With HSE, we obtain for the (20-1) surface plane of monoclinic gallium telluride (C2/m, no. 12) (Te-terminated, with Te and Te beneath, from the bulk band edges) an electron affinity of 3.43 eV.
With r²SCAN, we obtain for the (10-11) surface plane of Bi2CaO6 (P-31m, no. 162) (O-terminated, with O and Bi beneath, from the bulk band edges) an electron affinity of 6.11 eV.
With HSE, we obtain for the (010) surface plane of epsilon-ferric oxide (O-terminated, with a half layer of O and Fe beneath, from the bulk band edges) an electron affinity of 4.58 eV. Experiment gives Fe2O3 (α, R-3c) an electron affinity of 4.5 eV.
Calculations on the (111) surface plane of mawsonite Cu6Fe2S8Sn (Cu2FeSnS4-terminated, with Cu4FeS4 beneath, from the bulk band edges) with HSE yield an electron affinity of 4.70 eV.
With HSE, we obtain for the (001) surface plane of orthorhombic perovskite yttrium indium oxide (O-terminated, with 2 O and Y beneath, from the bulk band edges) an electron affinity of 2.07 eV.
Calculations on the (011) surface of Ag2MgInF7 (Imma) (ending in half a plane of F over F, from the bulk band edges) with r²SCAN yield an electron affinity of 5.75 eV.
With r²SCAN, we obtain for the (001) surface of scheelite SrWO4 (I41/a) (ending in 2 O over SrW, from the bulk band edges) an electron affinity of 2.63 eV.
Calculations on the (001) surface of Li8Bi2PdO10 (C2/m) (ending in Li over O, from the bulk band edges) with HSE yield an electron affinity of 3.85 eV.
With r2SCAN+rVV10, we obtain for the (112) surface plane of CaSr4Te5 (I4/mmm, no. 139) (terminated by a half layer of CaTe, with SrTe beneath, from the bulk band edges) an electron affinity of 2.67 eV.
Calculations on the (111) surface plane of monoclinic lanthanum nickel manganite (terminated by 2 O, with 2 O and O beneath, from the bulk band edges) with HSE yield an electron affinity of 3.88 eV.
Calculations on the (001) surface plane of Se4Sn5 (P2_1/c, no. 14) (Sn-terminated, with Se beneath, from the bulk band edges) with HSE yield an electron affinity of 4.51 eV.
With HSE, we obtain for the (11-20) surface of YH3 (P63cm) (ending in half a plane of H over 3 H, from the bulk band edges) an electron affinity of 4.20 eV.